Simulation summary

LiNaSO4 (#173) was studied in PBEsol+D3, where its directionally averaged hole effective mass (harmonic mean) equals 3.040 m₀.
ZnMgF4 (#141) was studied in PBE+D3 (remark: doubtful), where its directionally averaged hole effective mass (harmonic mean) equals 2.277 m₀.
Within mBJ, Ruddlesden-Popper SnSr2O4 (#139) (+1.6% equibiaxial strain in (110), other strain components zero) (remark: doubtful) is found to have a directionally averaged hole effective mass (harmonic mean) of 1.797 m₀.
Within DFT-PBE, rutile ZnF2 (remark: doubtful) is found to have a directionally averaged hole effective mass (harmonic mean) of 3.393 m₀.
Within RPBE, ZrAl2BaO6 (#155) is found to have a directionally averaged hole effective mass (harmonic mean) of 1.087 m₀.
B2O3 (#167) (+3% equibiaxial strain in (0001), other strain components zero) was studied in rev-vdW-DF2 (remark: doubtful), where its directionally averaged hole effective mass (harmonic mean) equals 2.089 m₀.
Within DFT-PBE, InLaSeTe (#160) is found to have a directionally averaged hole effective mass (harmonic mean) of 0.263 m₀, a G_H of 17.54 GPa, a Young's modulus (Voigt–Reuss–Hill average) of 44.31 GPa, an elastic constant C11 of 56.60 GPa and an elastic constant C12 of 17.61 GPa.
Within GLLB-SC, ZnCd2SeTe2 (#44) is found to have a directionally averaged hole effective mass (harmonic mean) of 0.200 m₀.
Within DFT-PBE, ZnMgO2 (#156) (+1.6% (0001) biaxial strain) is found to have a directionally averaged hole effective mass (harmonic mean) of 1.009 m₀, an energy difference ΔE with respect to the unstrained lattice of 3.736 meV/atom and a mean in-plane stress σ_∥ (positive = tensile) of 3.011 GPa.
TaLi5O5 (#12) was studied in DFT-PBEsol (remark: doubtful), where its directionally averaged hole effective mass (harmonic mean) equals 1.829 m₀.
Within DFT-PBEsol, InGaAl4N6 (P3m1) is found to have a directionally averaged hole effective mass (harmonic mean) of 0.760 m₀.
Within optB88-vdW, a two-dimensional structure of ZrSSe (isotropic in-plane strain of +3%) is found to have a directionally averaged hole effective mass (harmonic mean) of 0.229 m₀, an energy difference ΔE with respect to the unstrained lattice of 18.07 meV/atom and a mean in-plane 2D stress (positive = tensile) of 2.294 N/m.